{"formula": "the gas-phase dissociation SnMe2(OMe) → SnMe2 + OCH3", "xc": "r2SCAN-D4//ωB97X-D3(BJ)", "remark": "not checked against measurements", "BDE at 0 K [eV]": 2.25}
{"formula": "a 4-atom Cu cluster on bare InP(110)", "case": "lowest form found, unreacted with the surface", "xc": "PBEsol", "remark": "the same calculation in r2SCAN+rVV10 missed its lab check; an atom lies within the surface; rests on an intact structure that is metastable against reacting with the surface", "E_form per atom (vs. bulk metal) [eV]": 0.75, "average energy per atom needed to remove all atoms of the cluster from the surface to vacuum as free atoms [eV]": 3.32, "fragmentation energy into adsorbed clusters of 2 and 2 atoms [eV]": 0.54}
{"formula": "a-In–Ga–Zn–O with cation ratio In:Ga:Zn = 3:1:2", "case": "O atom (neighbours Zn at 1.99 Å (which has 4 O), In at 2.12 Å (4 O), In at 2.13 Å (6 O), In at 2.45 Å (6 O); 3.62 Å from the defect) at an O vacancy holding one H (charge 0; as H on metal; the missing O was bonded to 3 In and 1 Ga; nearest metals In at 2.0 Å, Ga at 2.1 Å, In at 2.2 Å, In at 2.3 Å and Zn at 3.2 Å)", "xc": "r²SCAN", "remark": "not checked against measurements; a learned potential made the glass; it may ionize in a larger cell; this form is never the stable one in HSE06", "isotropic component of the ¹⁷O hyperfine tensor [MHz]": -61.8, "¹⁷O HFC tensor principal value of least magnitude [MHz]": -45.6, "oxygen-17 principal hyperfine parameter A of intermediate magnitude [MHz]": -45.8, "oxygen-17 principal hyperfine parameter A of largest magnitude [MHz]": -94.1}
{"formula": "amorphous SiO2 with 4.1 OH/nm²", "case": "reaction O-H* + Hf(NEtMe)4 → O-Hf(NEtMe)3* + HNEtMe (Hf(NEtMe)4 = tetrakis(ethylmethylamido)hafnium) at a full inhibitor layer of (dimethylamino)trimethylsilane (bound by SiMe3(NMe2) + H* → SiC3H9* + C2H7N; 2.8 per nm²), less one molecule per cell,, 1.45 nm² cell, gas at 10 Pa", "xc": "transition-state theory on optB88-vdW//r2SCAN+rVV10", "remark": "not checked against measurements; one patch of a glass that a learned potential made; the slab has a lower form; with estimated vibrations", "E_a for desorption of the gaseous product (Arrhenius, 250 °C) [eV]": 0.64, "decadic logarithm of the rate constant for release of the gaseous product from the surface in s⁻¹ at 250 °C": 11.9}
{"formula": "Ta2Si", "sg": "No. 140", "case": "Ta–vacancy pair on the Si sublattice", "xc": "PBEsol", "remark": "the same calculation in r2SCAN missed its lab check on diffusion in compounds", "migration energy along the c axis [eV]": 2.33, "activation enthalpy for diffusion parallel to c, ΔH_f + ΔH_m, at stoichiometry and 300 °C [eV]": 7.24, "migration energy along c, referenced to the lowest-energy metastable state on the migration path [eV]": 1.58}
{"formula": "dissociative electron ionisation of an isolated WO2F2 molecule giving neutral WO2F, F⁺ and 2 outgoing electrons", "xc": "ωB97M-V//ωB97X-D3(BJ)", "remark": "not checked against measurements", "thermochemical threshold E_th(0 K) [eV]": 23.45}
{"formula": "polar orthorhombic (Pca21) ZrO2 with Si on 6.25% of the cation sites", "case": "clamped to the polar phase's (001) plane at +2% biaxial strain, in its own lowest orientation, one quasi-random Zr30Si2O64 cell", "xc": "r2SCAN+rVV10", "remark": "the best-oriented polar phase is strongly distorted", "volume/cation [Å³]": 34.80, "σ_in-plane, mean (+ tensile, − compressive) [GPa]": 5.2}
{"formula": "LaSn2", "sg": "No. 65", "case": "r2SCAN structure, axes a < c < b", "xc": "r2SCAN + spin-orbit coupling + Boltzmann transport with a constant mean free path", "remark": "not checked against measurements", "relative resistivity change in a transverse magnetic field (orbital effect, averaged over three axes, B times mean free path of 100 T nm) [%]": 2.3, "relative resistivity change in a transverse magnetic field (orbital effect, averaged over three axes, B times mean free path of 1000 T nm) [%]": 49, "orbital contribution to the longitudinal magnetoresistance at Bλ = 100 T nm, averaged over x, y and z [%]": 1.0, "orbital contribution to the longitudinal magnetoresistance at Bλ = 1000 T nm, averaged over x, y and z [%]": 16}
{"formula": "antipolar o-HfO2 (Pbca) with 6.25% Pb cation substitution compensated by 3.12% vacancies on the O sublattice", "case": "stress-free, one quasi-random Hf30Pb2O62 cell", "xc": "HSE06 on r2SCAN+rVV10 geometries", "remark": "not checked against measurements", "energy difference from the polar Pca2_1 phase, E − E(Pca2_1) [meV per formula unit]": -12.6}
{"formula": "Se + Te system (two neutral atoms in free space)", "case": "lowest electronic state found, relative to the separate atoms", "xc": "scalar-relativistic Hartree-Fock", "remark": "not checked against measurements", "potential energy of interaction with the atoms 1.3 Å apart [eV]": 62.35, "potential energy of interaction with the atoms 1.4 Å apart [eV]": 41.71, "potential energy of interaction with the atoms 1.5 Å apart [eV]": 27.34, "potential energy of interaction with the atoms 1.6 Å apart [eV]": 17.34, "potential energy of interaction with the atoms 1.8 Å apart [eV]": 5.816, "potential energy of interaction with the atoms 2 Å apart [eV]": 0.820}
{"formula": "clean Si(001)-(2×1) with one top-layer As neighbour that is not bonded to the reaction site, at the nearest like site", "case": "reaction GeH4(g) → GeH3* + H* (dissociative adsorption) at the two atoms of one dimer (bare Si and bare Si), 2.36 nm² cell", "xc": "transition-state theory on RPBE//r2SCAN+rVV10", "remark": "r2SCAN+rVV10 missed its lab check on barriers", "lg(r/s⁻¹) per free surface site, gas → TS, 1 Torr, 400 °C": -0.2, "lg(r/s⁻¹) per free surface site, gas → TS, 1 Torr, 600 °C": 0.6, "lg(r/s⁻¹) per free surface site, gas → TS, 1 Torr, 800 °C": 1.1, "lg(r/s⁻¹) per free surface site, gas → TS, 1 Torr, 1000 °C": 1.5}
{"formula": "adatom of hydrogen on the RhAl(110) surface terminated by a mixed aluminum–rhodium layer", "case": "the most weakly bound atom of an adsorbed layer of 10.6 H atoms/nm² (8 per cell), with the others left on the surface, most stable site", "xc": "rev-vdW-DF2", "H height above the topmost atoms of the clean surface [Å]": 1.18, "distance between H and the closest Rh atom [Å]": 1.64, "r(H···H) to the closest other H in the layer [Å]": 2.09, "Bader charge on H [e]": -0.26}
{"formula": "bare W(110) versus amorphous Si3N4 with 4.3 NH2 and 4.3 NH per nm²", "case": "initial uptake of tetraisopropoxohafnium after the inhibitor bis(dimethylamino)dimethylsilane (100 Pa; a full layer wherever it stays), precursor at 10 Pa", "xc": "transition-state theory on optB88-vdW//r2SCAN+rVV10 (no better than guessing on published processes)", "remark": "r2SCAN+rVV10 missed its lab check on sticking probabilities; first steps on ideal surfaces, not a film's selectivity; one patch of a glass that a learned potential made; the slab has a lower form; this approach missed its lab check on selectivity; uptake on W(110) may be too high", "lg of the substrate-to-substrate uptake rate ratio, W(110) divided by Si3N4, T = 150 °C": -12.9, "lg of the substrate-to-substrate uptake rate ratio, W(110) divided by Si3N4, T = 250 °C": -12.4, "lg of the substrate-to-substrate uptake rate ratio, W(110) divided by Si3N4, T = 350 °C": -11.8}
{"formula": "gaseous Ni(MeCp)2", "case": "name: bis(methylcyclopentadienyl)nickel", "xc": "binary-encounter-Bethe (BEB) theory on Hartree-Fock orbitals with an ωB97M-V threshold", "remark": "not checked against measurements; Hartree-Fock's electronic state may differ from DFT's", "total electron ionization (EI) cross-section maximum [Å²]": 29.0, "incident electron energy at maximum ionization cross section [eV]": 77}
{"formula": "c-BP", "case": "Na interstitial", "xc": "r²SCAN", "net atomic charge of Na from Bader analysis, defect charge state +1 [e]": 0.75}
{"formula": "amorphous In-Ga-Zn oxide (In:Ga:Zn = 1:3:6)", "case": "In atom (neighbours O at 2.09, 2.12, 2.16, 2.24 and 2.27 Å; nearest metal Ga at 2.87 Å; 3.78 Å from the defect) at an O vacancy (charge +1; the missing O was bonded to 2 Ga and 1 Zn; nearest metals Ga at 1.7 Å, Ga at 1.7 Å, Zn at 2.0 Å, Zn at 3.1 Å and Zn at 3.5 Å)", "xc": "LAK on r2SCAN geometries", "remark": "not checked against measurements; a learned potential made the glass; the isotropic part lacks core polarization; this form is never the stable one in HSE06", "isotropic hyperfine parameter a for In-115 [MHz]": 109, "smallest-magnitude principal value of the ¹¹⁵In hyperfine tensor [MHz]": 106, "¹¹⁵In hyperfine interaction along the principal axis of second-strongest coupling [MHz]": 107, "¹¹⁵In A-tensor principal value (largest by absolute value) [MHz]": 115}
{"formula": "bixbyite In2O3", "sg": "Ia-3", "case": "interstitial O next to interstitial O, in its lowest form at each charge", "xc": "HSE06", "remark": "the pair may not be bound; not checked against measurements", "lowest of the three principal elastic dipole components, charge +2, Fermi level pinned to the VBM (positive = lattice dilation) [eV]": 14.8, "middle eigenvalue of the elastic dipole tensor, charge state +2, E_F at the valence band maximum (positive for lattice expansion) [eV]": 17.5, "most positive principal value of the elastic dipole tensor for charge state +2, Fermi level pinned at the VBM (positive for an expansive defect) [eV]": 26.1}
{"formula": "Si(100)-2×1:Cl, with a single Cl on every dimer atom", "case": "reaction Cl* + Ge2H6 → H* + GeH2(GeH3)Cl, 1.18 nm² cell", "xc": "r2SCAN+rVV10", "remark": "not checked against measurements", "reaction energy from the separated reactants to the adsorbed products [eV]": 0.14, "E(separated products) − E(separated reactants) [eV]": 0.23, "E_des of the gaseous product [eV]": 0.09}
{"formula": "wurtzite GaN", "sg": "No. 186", "case": "Ru on the Ga site, net spin 3 μB at charge 0 and 4 μB at charge -1, in a metastable form at charge 0", "xc": "HSE06", "remark": "a lower electronic state was found; the spin is unsure", "generalized coordinate change ΔQ, charge states 0/-1 [amu^½ Å]": 3.13, "largest atomic displacement between the 0 and -1 charge states [Å]": 0.24}
{"formula": "gas-phase reaction SnCl3(NHEt) → SnCl3 + NHEt", "xc": "a collision-limit estimate on ωB97M-V//PBE0-D3(BJ)", "remark": "not checked against measurements", "common logarithm of an upper bound on the high-pressure-limit rate constant in s⁻¹ at 200 °C": -10.6, "common logarithm of an upper bound on the high-pressure-limit rate constant in s⁻¹ at 300 °C": -5.4, "common logarithm of an upper bound on the high-pressure-limit rate constant in s⁻¹ at 400 °C": -1.7}
{"formula": "adsorbed CH3CHNCH3 on Sc–Si-terminated ScSi(010) (lattice constants ordered c < a < b)", "xc": "RPBE//rev-vdW-DF2", "remark": "the same calculation in rev-vdW-DF2 missed its lab check on binding energies; the program warned about an electronic state", "Gibbs adsorption energy within the harmonic approximation at 200 °C and 10 Pa [eV]": 0.58, "Gibbs adsorption energy within the harmonic approximation at 300 °C and 10 Pa [eV]": 0.85, "Gibbs adsorption energy within the harmonic approximation at 400 °C and 10 Pa [eV]": 1.11}
{"formula": "lithium and vanadium co-doped zinc blende AlN, 4.17 at.% Li and 4.17 at.% V on the cation sublattice", "case": "stress-free, one quasi-random Al44Li2V2N48 cell", "xc": "HSE06 on r2SCAN+rVV10 geometries", "remark": "this method missed its lab check; a structure has almost no gap, so the k-mesh may be too coarse", "calculated E_g (counting any defect levels) [eV]": 0.61}
{"formula": "hexagonal NbB2", "xc": "RPBE + Boltzmann transport", "remark": "the same calculation in r2SCAN missed its lab check", "a-axis electron mean free path at 295 K, ρλ/ρ_ph [nm]": 6.25, "EMFP at 295 K, ∥ c (ρλ product / phonon-limited resistivity) [nm]": 6.11, "λ_e along a (current-weighted, T = 295 K) [nm]": 6.80, "λ_e along c (current-weighted, T = 295 K) [nm]": 6.70}
{"formula": "CNH* → NH* + C* on Ru(0001)", "xc": "rev-vdW-DF2", "remark": "this method missed its lab check", "transition-state energy relative to the adsorbed reactant [eV]": 0.94}
{"formula": "C on O's site in free-standing monolayer SnO", "xc": "dielectric-dependent range-separated hybrid r2SCAN", "remark": "such values missed their lab check", "ε(0/−) − E_v [eV]": 2.50, "E_c − ε(0/−) [eV]": 3.12, "(0/-1) charge transition level relative to the vacuum level [eV]": -4.55, "ε(−/2−) − E_v [eV]": 3.85, "E_c − ε(−/2−) [eV]": 1.77, "(-1/-2) charge transition level relative to the vacuum level [eV]": -3.20}
{"formula": "Pb2ZrTiO6", "sg": "No. 160", "case": "As interstitial", "xc": "r2SCAN with HSE06 band edges", "remark": "a lower state may be missing; an unsure finite-size correction; the host's gap is unsure", "ε(5+/3+) − E_v [eV]": 1.71, "E_c − ε(5+/3+) [eV]": 2.17}
{"formula": "monoclinic ZrO2(010) sandwiched between TiN(001) electrodes with an excess of 5.5 O atoms/nm²", "case": "O atom (bonded to 3 Zr at 2.08 to 2.16 Å; 4.2 Å into the monoclinic ZrO2(010) from the electrode's outer plane) in a stack", "xc": "r2SCAN ΔSCF", "remark": "atoms' shifts narrowly missed their lab check; one small model of the interface; the shift's zero is unsure by a few tenths of an eV", "ΔBE(O 1s) vs. the mean in monoclinic ZrO2(010) at 3–5.5 Å from the metal [eV]": -0.32}
{"formula": "displacement of H2O from [ZrCl5(H2O)]⁻ by Cl⁻ to form [ZrCl6]²⁻ in water", "xc": "LC-ωPBE-D3(BJ)/SMD//B3LYP-D4 with no outer waters", "remark": "the same calculation in ωB97M-V/SMD missed its lab check; the method's mean absolute error on like measurements is 8.8 log units", "log10 of the stability constant at 25 °C": 5.0}
{"formula": "CH3C(CH3)(O)NC(CH3)N* dissociation to CH3C(CH3)NC(CH3)N* + O* at the (111) surface of copper", "xc": "rev-vdW-DF2", "d(C–O) at the transition state for the bond being cleaved [Å]": 2.05, "ν_imag of the transition state (magnitude, slab frozen) [1/cm]": 291, "net Bader charge on the adsorbate in the activated complex [e]": -1.46, "ZPE correction to the forward barrier [eV]": -0.04}
{"formula": "gas-phase reaction HfCp2Cl2 + Si(OH)(NH2)3 → Hf(OSi(NH2)3)Cp2Cl + HCl", "case": "second reactant: a molecular model of a silanol on nitride; surface modeled: silicon nitride", "xc": "ωB97X-D3(BJ)", "molar activation entropy from infinitely separated reactants along the singlet reaction path at 1 bar and 298 K [J/(mol K)]": -196.7, "zero-point energy correction to the activation enthalpy from separated reactants (singlet pathway) [kJ/mol]": -2.6}
{"formula": "the hcp Ru(0001) / fcc Ir(111) junction", "case": "mean of 3 small samples, listed from the bottom up, strained by up to 0.3%, close-packed rows parallel, with about 25% of the atoms exchanged at random between the two interfacial planes", "xc": "r2SCAN + Landauer transport", "remark": "this method missed its lab check on sharp joins of pure metals; the mixing is imposed, and needn't be stable", "area-specific resistance [fΩ m²]": 0.310}
{"formula": "(01-12) GaF3 at the fivefold site", "case": "reaction Ga(NH3)* + NH3(g) → Ga(NH3)2* at a top Ga atom (originally bonded to 5 F), 2.01 nm² cell", "xc": "rev-vdW-DF2//r2SCAN+rVV10", "remark": "not checked against measurements; a state may be metastable", "ΔE of ligand uptake [eV]": -0.31}